CCSD(T)//ωB97X-D3(BJ) predicts that the gas-phase dissociative ionization e⁻ + GaMe(iPr) → Ga(iPr) + CH3⁺ + 2 e⁻ (remark: not checked against measurements) has a reaction threshold energy from thermochemistry at 0 K of 11.23 eV.
optB88-vdW//r2SCAN+rVV10 gives the reaction MoO2Cl2 → MoO2Cl* + Cl* at a full inhibitor layer of butanoic acid (bound by nPrCOOH → C4H7O* + O* + ½ H2; 3.9 per nm²) on clean molybdenum (110) surface (1.54 nm² cell) (remark: not checked against measurements; a lower path may exist; the inhibitors move aside, over an unknown barrier; the top may be a constrained point on the way into the layer) an E_TS relative to the separated reactants of -0.53 eV.
LDA on rescaled PBEsol geometries gives the open [1-100] step on the (0001) surface of hexagonal ruthenium metal (Ru) [P6_3/mmc] (unreconstructed, one layer high, from the vicinal (11-26) surface with terraces 4.0 Å wide, mean of two alternating steps) (remark: such dipoles came out smaller than the few measured ones) a dipole moment per step-edge period μ_step (positive for a work function decrease) of 0.351 D.
RPBE//r2SCAN+rVV10 predicts that the reaction ZrI3* + F* + HI(g) → ZrI4* + HF(g) at a top Zr atom (originally bonded to 6 F) on β-ZrF4(100) (1.54 nm² cell) (remark: not checked against measurements) has a reaction energy for uptake of the ligand of -0.10 eV.
ωB97M-V//PBE0-D3(BJ) gives gaseous Ru(PF3)5 a multiplicity of the most stable spin state of 1.
ωB97M-V with measured sublimation enthalpies gives the reaction Ir(cod)Cp(g) + 35/4 CH3OH(g) → Ir(s) + 35/4 CO(g) + 13 CH4(g) (cod: 1,5-cyclooctadiene) (remark: this method missed its lab check) a reaction enthalpy at 298 K of -3.87 eV.
PBEsol ΔSCF on r2SCAN geometries gives the N-N pair (N_{O}–N_{O}) in β-gallium(III) oxide (charge 0, on the O site with 3 Ga at 1.84 to 1.94 Å, atom: O with 4 Ga at 1.87 to 2.10 Å, 2.7 Å from the defect) (remark: such values missed their lab check) an oxygen 1s core-electron binding energy minus its value at the same site in the defect-free lattice of -0.13 eV and an O 1s core-level binding energy shift relative to the average over O sites in the perfect crystal of -0.02 eV.
B3LYP-D4/C-PCM predicts that transition state 2 of the Si(OH)3-OSi(OH)3 + OH⁻ reaction in aqueous solution (Si–O scission, cluster model of SiO2) (2 further explicit waters, etchant at 1 mol/L, associative path; at this point: Si-O breaks) has an internuclear distance of the scissile Si–O bond to the leaving group of 2.222 Å and an imaginary-mode frequency ν_i (magnitude) of 162 cm-1.
r2SCAN+rVV10 gives the reaction AlHMe2 → AlMe2* + H* (dissociative adsorption) on bare Rh(111) (0.99 nm² cell) (remark: other bonds change too; r2SCAN+rVV10's magnetism here may be an artefact) a change in the product's energy relative to the separated reactants on including ZPE of 0.02 eV.
r²SCAN predicts that bcc-Mo(110)/rs-TaN(111)/bcc-Mo(110) with an Ta-terminated, 11-atomic-layer TaN film (listed from the bottom up, matched at 6:5:6 surface cells, strained by up to 0.9%, each crystal's close-packed rows turned from the last one's by 19° then 19°) (remark: this method missed its lab check; an idealized interface) has a work of adhesion W_ad of the interface between TaN and the top Mo layer of 5.22 J m-2.
ωB97M-V//ωB97X-D3(BJ) predicts that gaseous NH2Cl (name: chloroamine) has an IP_vert of 10.35 eV.
HSE06 gives the N-As pair (N_{O}–As_{Si}) in alpha-quartz silicon dioxide [P3_221] (charge +1, spin 1/2, about C1 symmetry, nucleus: O with 2 Si at 1.60 to 1.63 Å, 2.76 Å from the atom with the most spin) a principal component of A(¹⁷O) with the smallest absolute value of 1.57 MHz, a principal component of A(¹⁷O) with the second-largest magnitude of 1.98 MHz, a ¹⁷O principal hyperfine coupling constant (largest in magnitude) of -4.66 MHz and a core correction A_1c to the ¹⁷O Fermi-contact hyperfine coupling of 1.59 MHz.
r2SCAN+rVV10 gives a polar o-phase (Pca21) HfO2 (111) film with 5 layers of metal ions and vacuum on both sides (polar axis c, with 1 H2O taken up on each face per 45 Å² cell) (remark: not checked against measurements) an interlayer relaxation between cation layers 1 and 2 relative to the bulk (numbered from the positive polar surface) of -1.2 %, an interlayer relaxation between cation layers 2 and 3 relative to the bulk (numbered from the positive polar surface) of 0.9 %, an interlayer relaxation between cation layers 3 and 4 relative to the bulk (numbered from the positive polar surface) of 1.1 % and an interlayer relaxation between cation layers 4 and 5 relative to the bulk (numbered from the positive polar surface) of 0.5 %.
r²SCAN gives a Ga atom (bonded to 5 O; 3.12 Å from the defect) at interstitial H (charge -1; as H on metal; nearest metals Zn at 1.6 Å, Zn at 1.7 Å, Zn at 3.0 Å, Ga at 3.1 Å and Zn at 3.2 Å) in a-InGaZnO4 (remark: not checked against measurements; a learned potential made the glass; usually not the lowest form at this charge; without the cell's charged background, about 0.2 eV higher per unit of positive charge; with the core hole its sign may differ) a Ga 1s XPS binding energy shift (initial-state approximation) referenced to the mean of all Ga sites in the defect-free film of -0.41 eV and a Ga 1s binding energy shift in the initial-state approximation, relative to the same atom without the defect of 0.02 eV.
r2SCAN (VASP) predicts that V substituting for Ge at an extrinsic stacking fault (ESF) on (111) in cubic germanium (Ge) [Fd-3m] (charge +1) (remark: the charge may not stay on the guest) has a Bader charge on V at the site closest to the fault plane of 1.0 e, a distance from V on the site closest to the fault plane to its nearest Ge neighbor of 2.478 Å, an off-site shift Δr(V) at the site closest to the fault of 0.06 Å, a QTAIM charge of V at a site remote from the fault of 1.0 e, a minimum V–Ge distance far from the fault plane of 2.473 Å and an off-center displacement of V far from the fault of 0.02 Å.
LAK on r2SCAN geometries gives 4H-SiC (P63mc) doped with antimony to 1.3×10²¹ cm⁻³ (2.78% of the silicon sites) (periodic array of neutral dopants, site beside 4 C (quasi-cubic), at the undoped r2SCAN lattice, site symmetry 3m, no spin-orbit coupling) (remark: not checked against measurements; another form is close in energy, and other methods may prefer it) a zone-folding-corrected Fermi velocity ratio v_F(doped)/v_F(undoped band) of 1, a spectral weight of the unfolded band at the Fermi surface of 97 %, a Sb contribution to the band at the Fermi level of 8.1 % and a projected weight of the undoped band on the atom to be replaced, at the Fermi surface of 1.9 %.
ωB97M-V/SMD//B3LYP-D4 predicts that the aqueous cleavage of the Si-Cl bond of Si(OSiH3)3-Cl (a cluster model of SiO2 with leftover Cl) by water (helped by HF) (3 further explicit waters, etchant at 1 mol/L, associative path) (remark: this method missed its lab check; in ωB97M-V/SMD it lies below a neighboring minimum, so is no barrier from that side) has a G_rel of transition state 2 (H transfer and Si–Cl bond rupture, 25 °C, zero at the isolated reactants) of 48.6 kJ/mol.
r2SCAN+rVV10 gives antipolar ZrO2 (orthorhombic, Pbca, No. 61) with cation-site occupancies of 6.25% Al and 6.25% Y and a compensating O-site vacancy fraction of 3.12% (stress-free, one quasi-random Zr28Al2Y2O62 cell) an effective coordination number of oxygen of 3.3 and an average bond length of O of 2.126 Å.
LDA gives wurtzite-type AlN ((0001) film at -2% biaxial strain, single domain) (remark: not checked against measurements) a 33 component of the piezoelectric stress tensor e of 1.30 C m⁻², a 31 component of the piezoelectric stress tensor e of -0.77 C m⁻², a 15 component of the piezoelectric stress tensor e of -0.51 C m⁻² and a substrate-clamped piezoelectric coefficient (e31,f) of -1.12 C m⁻².
PBEsol (partly with r2SCAN force constants) + T-matrix and Boltzmann transport gives Rh on Si's site in diamond cubic Si [Fd-3m] (charge +1, no free-carrier scattering, 1e20 defects/cm³) (remark: the same calculation in r2SCAN missed its lab check on dopants that give free carriers; from a small supercell, whose images affect the defect strongly) a lattice thermal conductivity at 300 K with a boundary scattering length of 20 nm of 11.7 W/(m·K), a lattice thermal conductivity at 300 K with a boundary scattering length of 100 nm of 21.6 W/(m·K) and a lattice thermal conductivity at 300 K with a boundary scattering length of 1000 nm of 33.5 W/(m·K).
rev-vdW-DF2 gives the dissociation of adsorbed Al(C2H5)3Cl into adsorbed Al(C2H5)3 and Cl on the Al/Ir-terminated IrAl(110) surface (remark: this method missed its lab check; a bond is so stretched that an adsorbate may be little more than its pieces) an activation barrier relative to the adsorbed reactant of 0.24 eV.
transition-state theory on optB88-vdW//r2SCAN+rVV10 gives the reaction [C3H9O3Si]* + Hf(NMe2)4 → NMe2* + [C3H9O3Si]Hf(NMe2)3* (Hf(NMe2)4 = tetrakis(dimethylamido)hafnium) at a full inhibitor layer of trimethoxy(phenyl)silane (bound by SiPh(OMe)3 → SiC9H13O3* + ½ H2; 1.3 per nm²) on clean tungsten (110) surface (1.48 nm² cell, gas at 10 Pa) (remark: not checked against measurements; from a constrained structure, not a true saddle; the product can fall back, so it assumes a further step that takes 1 s; with estimated vibrations) a log₁₀ of the net reaction rate per surface site (s⁻¹) at 150 °C, side reactions ignored of -8.0, a log₁₀ of the net reaction rate per surface site (s⁻¹) at 250 °C, side reactions ignored of -7.7 and a log₁₀ of the net reaction rate per surface site (s⁻¹) at 350 °C, side reactions ignored of -7.9.
r2SCAN+rVV10 predicts that polar orthorhombic (Pca21) HfO2 with Gd on 6.25% of the cation sites, Sc on 6.25% of the cation sites and compensating vacancies on 3.12% of the O sites (stress-free, one quasi-random Hf28Gd2Sc2O62 cell) has an average low-frequency dielectric constant at constant strain of 21.1, a static relative permittivity ε_r along the long axis a at constant strain of 18.9, a static dielectric tensor component ε_22 at constant strain of 21.6 and a polar-axis (c) static dielectric constant, strain-clamped of 22.8.
LDA gives a 5-layer stack of WSe2 in AbA BcB CaC AcA BaB stacking (sites lettered from the bottom, anions in capitals) (remark: not checked against measurements) a lattice constant set equal to that of the freestanding monolayer of 3.252 Å, an out-of-plane potential difference (top minus bottom, in vacuum) of -65.6 mV and a 2D sheet polarization normal to the plane (positive toward the top) of -0.581 pC/m.